Calculated properties

| Crystal | Case | Theory | Result |
|---|---|---|---|
| pre-reaction complex of the gas-phase oxidative addition Ru(C$_6$H$_6$) + CH$_3$OH → RuH(C$_6$H$_6$)(CH$_3$O) | in the S = 1 spin state | ωB97X-D3(BJ) | r_O–H (bond cleaved in the reaction) 0.96 Å; Mayer bond order of the reaction's scissile O–H bond 0.96; separation of the ruthenium and oxygen atoms between which the reaction forms a bond 2.27 Å; Mayer bond order of the Ru–O bond formed in the reaction 0.18; separation of the ruthenium and hydrogen atoms between which the reaction forms a bond 2.77 Å; Mayer bond order of the Ru–H bond formed in the reaction 0.00 |
| the gas-phase reaction CH3CH2SH + Si(O)(OSiH3)3 → CH3CHSH + Si(OH)(OSiH3)3 | second reactant: a molecular model of a non-bridging oxygen, which is an Si-O radical; surface modeled: silica | ωB97X-D3(BJ) | r_O–H (new bond in product 2) 0.96 Å; Mayer's bond order for the new oxygen-hydrogen bond in the second-listed product 0.93; Hirshfeld partial charge on O at the reaction center of the second product -0.31 e |
| transition state of the gas-phase oxidative addition Ru(chd)(CO)2 + H2O → RuH(chd)(OH)(CO)2 | singlet path; chd: 1,3-cyclohexadiene | ωB97X-D3(BJ) | O-H distance (breaking bond) 1.56 Å; MBO of the breaking O–H bond 0.24; Ru-O distance (forming bond) 2.14 Å; Ru–O Mayer bond order (forming bond) 0.62; Ru-H distance (forming bond) 1.59 Å; Ru–H Mayer bond order (forming bond) 0.62 |
| O + SiH(CH$_3$)$_3$ → OH + SiH(CH$_2$)(CH$_3$)$_2$ (abstraction, gas phase) | - | ωB97X-D3(BJ) | r_O–H (new bond in product 2) 0.98 Å; Mayer's bond order for the new oxygen-hydrogen bond in the second-listed product 0.99; O Hirshfeld charge (product 2) -0.17 e |
| activated complex through which H2O oxidatively adds to RhCl(PF3) in the gas phase to yield RhH(OH)Cl(PF3) | triplet PES | ωB97X-D3(BJ) | O-H distance (breaking bond) 1.61 Å; MBO of the breaking O–H bond 0.21; Rh-O distance (forming bond) 2.02 Å; Rh–O Mayer bond order (forming bond) 0.73; Rh-H distance (forming bond) 1.53 Å; Rh–H Mayer bond order (forming bond) 0.74 |
| gas-phase oxidative addition of H$_2$O to Rh(acac) giving RhH(acac)(OH) | acac: acetylacetonate | ωB97X-D3(BJ) | O–H distance in the product (broken bond) 2.55 Å; MBO(O···H) for the cleaved bond in the product 0.00; r(Rh–O) for the bond formed in the product 1.90 Å; Mayer bond order of the product's new rhodium–oxygen bond 0.93; r(Rh–H) for the bond formed in the product 1.50 Å; Mayer bond order of the product's new rhodium–hydrogen bond 0.98 |
| gas-phase oxidative addition Ir(EtCp) + H2O → IrH(EtCp)(OH) | - | ωB97X-D3(BJ) | O–H distance in the product (broken bond) 2.44 Å; MBO(O···H) for the cleaved bond in the product 0.00; r(Ir–O) for the bond formed in the product 1.92 Å; Mayer bond order of the product's new iridium–oxygen bond 0.99; r(Ir–H) for the bond formed in the product 1.61 Å; Mayer bond order of the product's new iridium–hydrogen bond 0.95 |
| transition state of the gas-phase oxidative addition MoCp(CO)(NO) + CH3OH → MoH(CH3O)Cp(CO)(NO) | S = 0 pathway | ωB97X-D3(BJ) | O-H distance (breaking bond) 1.44 Å; MBO of the breaking O–H bond 0.25; Mo-O distance (forming bond) 2.11 Å; Mo–O Mayer bond order (forming bond) 0.56; Mo-H distance (forming bond) 1.73 Å; Mo–H Mayer bond order (forming bond) 0.46 |
| gas-phase oxidative addition WCp2 + H2O → WHCp2(OH) | - | ωB97X-D3(BJ) | O–H distance in the product (broken bond) 2.46 Å; MBO(O···H) for the cleaved bond in the product 0.00; r(W–O) for the bond formed in the product 2.04 Å; Mayer bond order of the product's new tungsten–oxygen bond 0.94; r(W–H) for the bond formed in the product 1.70 Å; Mayer bond order of the product's new tungsten–hydrogen bond 0.90 |
| transition state of the gas-phase oxidative addition CoCp(CO) + H2O → CoHCp(OH)(CO) | S = 0 pathway | ωB97X-D3(BJ) | O-H distance (breaking bond) 1.48 Å; MBO of the breaking O–H bond 0.22; Co-O distance (forming bond) 1.91 Å; Co–O Mayer bond order (forming bond) 0.78; Co-H distance (forming bond) 1.46 Å; Co–H Mayer bond order (forming bond) 0.66 |
| abstraction SiH$_4$(g) + OH(g) → SiH$_3$(g) + H$_2$O(g) | - | ωB97X-D3(BJ) | r_O–H (new bond in product 2) 0.96 Å; Mayer's bond order for the new oxygen-hydrogen bond in the second-listed product 1.00; O Hirshfeld charge (product 2) -0.33 e |
| transition state of the gas-phase oxidative addition MoCp2 + CH3OH → MoH(CH3O)Cp2 | S = 0 pathway | ωB97X-D3(BJ) | O-H distance (breaking bond) 1.32 Å; MBO of the breaking O–H bond 0.36; Mo-O distance (forming bond) 2.21 Å; Mo–O Mayer bond order (forming bond) 0.34; Mo-H distance (forming bond) 1.75 Å; Mo–H Mayer bond order (forming bond) 0.50 |
| transition structure for RuH(C$_6$H$_6$)(CH$_3$O) formation from Ru(C$_6$H$_6$) and CH$_3$OH by gas-phase oxidative addition | S = 0 pathway | ωB97X-D3(BJ) | O-H distance (breaking bond) 1.20 Å; MBO of the breaking O–H bond 0.49; Ru-O distance (forming bond) 2.16 Å; Ru–O Mayer bond order (forming bond) 0.35; Ru-H distance (forming bond) 1.73 Å; Ru–H Mayer bond order (forming bond) 0.49 |
| the reactant complex of the gas-phase oxidative addition RhCl(CO)2 + CH3OH → RhH(CH3O)Cl(CO)2 | singlet | ωB97X-D3(BJ) | r_O–H (bond cleaved in the reaction) 0.98 Å; Mayer bond order of the reaction's scissile O–H bond 0.90; separation of the rhodium and oxygen atoms between which the reaction forms a bond 2.14 Å; Mayer bond order of the Rh–O bond formed in the reaction 0.32; separation of the rhodium and hydrogen atoms between which the reaction forms a bond 2.44 Å; Mayer bond order of the Rh–H bond formed in the reaction 0.00 |
| initial complex formed between RhCl(PF3)2 and CH3OH in the gas phase before the oxidative-addition step that yields RhH(CH3O)Cl(PF3)2 | singlet spin state | ωB97X-D3(BJ) | r_O–H (bond cleaved in the reaction) 0.98 Å; Mayer bond order of the reaction's scissile O–H bond 0.91; separation of the rhodium and oxygen atoms between which the reaction forms a bond 2.16 Å; Mayer bond order of the Rh–O bond formed in the reaction 0.33; separation of the rhodium and hydrogen atoms between which the reaction forms a bond 2.46 Å; Mayer bond order of the Rh–H bond formed in the reaction 0.00 |